{"compound": "Cd5OS4", "space_group": "I-4m2, no. 119", "system": "P at the S position (site 2 of 2), 1/12 substitution", "method": "r²SCAN+D3(BJ)", "total magnetic moment per cell [Bohr magnetons]": 1, "maximum site-projected spin moment [Bohr magnetons]": 0.419}
{"compound": "Pd4Cu5 intermetallic", "space_group": "I4/mmm, no. 139", "system": "(110) slab, film thickness 11.3 Å", "method": "SOGGA", "surface energy [J/m²]": 1.94}
{"compound": "CoPtNi2 intermetallic", "space_group": "I-4m2, no. 119", "method": "HSE06", "average DOS within approximately ±0.2 eV of the Fermi level [states/eV per atom]": 0.473, "spin polarization P close to the Fermi level [%]": -60.16, "maximum site-projected spin moment [Bohr magnetons]": 2.254}
{"compound": "Ni5PdTe3Se5", "space_group": "Cm, no. 8", "method": "PBEsol", "E_f [eV/atom]": -0.29}